Formula & Case & Method & Remark & Removal energy (at the easiest site found, with any ligands taken from the surface) [eV] \\
\hline
silver (111) surface, bare before adsorption, with 10.4 × 10¹⁴ H atoms/cm² adsorbed & removal of one surface atom as AgH(g), 0.86 nm² cell & r2SCAN+rVV10 & not checked against measurements; an upper bound & 3.51 \\
Ge(100)-(2×1) passivated with one H per dimer atom, in which 1.6 H/nm² have been swapped for F & removal of one surface atom as GeF(g), 1.28 nm² cell & HSE06//r2SCAN+rVV10 & not checked against measurements; an upper bound & 4.83 \\
4H-SiC(0001)–H (one H per topmost Si) after Cl substitution at 9.2 sites per nm² & removal of one surface atom as CCl4(g), 0.98 nm² cell & r2SCAN+rVV10 & not checked against measurements; a rebuilt layer, which a real surface needn't reach; an upper bound; on the hexagonally stacked one of this polytype's two terraces & 13.10 \\
fluorinated α-Al2O3 (0001) surface with 15.3 bridging F/nm², after uptake of 4.4 HF/nm² & removal of one surface atom as H2O(g), 1.37 nm² cell & rev-vdW-DF2//r2SCAN+rVV10 & not checked against measurements; a rebuilt layer, which a real surface needn't reach; an upper bound & 1.47 \\
Si(100)-(2×1) passivated with one Br per dimer atom, in which 5.1 Br/nm² have been swapped for F & removal of one surface atom as SiF(g), 1.18 nm² cell & r2SCAN+rVV10 & not checked against measurements; an upper bound & 6.06 \\
tetragonal SrTiO3(001) with a TiO2 top layer, initially bare, after 7.4 HF per nm² are adsorbed & removal of one surface atom as TiF4(g), 1.21 nm² cell & r2SCAN+rVV10 & not checked against measurements; a rebuilt layer, which a real surface needn't reach; an upper bound & 6.01 \\